| compound | space group | system | observed | functional | remark | result |
|---|---|---|---|---|---|---|
| monoclinic Y2SSe2 | No. 12 | - | - | LDA | - | volume 25.6 Å³ per atom |
| rhombohedral SrMgTe2 | No. 166 | - | - | r²SCAN | - | density 4.806 g/cm³; mean distance to the nearest neighbour 3.103 Å; lattice constant a 4.464 Å; lattice constant c 22.05 Å; mean distance from the Sr site to its 6 nearest neighbours 3.307 Å |
| ScZrV2Bi2 | I4mm | - | - | r²SCAN | - | formation energy -0.22 eV per atom |
| orthorhombic Ti2VSi2Ge | No. 65 | - | - | PBEsol | without LO-TO splitting | highest zone-center phonon frequency 391 cm⁻¹ |
| NaLaTi2O6 | R3 | - | - | rev-vdW-DF2 | - | formation energy -3.27 eV per atom |
| tetragonal Cs2HgGeSe4 | No. 121 | -1.2% uniaxial strain along [110] | - | r²SCAN | without LO-TO splitting | highest zone-center phonon frequency 266 cm⁻¹ |
| tetragonal TaCo2B2 | No. 139 | - | - | PBEsol+DMFT | - | calculated band gap 0.00 eV |
| tetragonal Cs2SeCl4Br2 | No. 139 | - | - | HISS | - | lowest optical phonon at the zone centre (negative if imaginary) 34.94 cm⁻¹ |
| monoclinic K2CdSnS4 | No. 5 | +1.6% uniaxial strain along [010], other dimensions held | unstrained K2CdSnS4 (monoclinic): band gap 2.2 eV | AM05 | - | calculated band gap 2.01 eV |
| CaZn2O3 | P63mc | - | - | r²SCAN | - | mean electron effective mass 0.27 electron masses |
| tetragonal Pb2AlNbO6 | No. 87 | - | - | SevenNet-l3i5 (machine-learned potential) | - | bulk modulus 169 GPa |
| hexagonal Ag3In | No. 187 | - | - | GAM | - | density of states within about 0.2 eV of the Fermi level 0.288 states/eV per atom |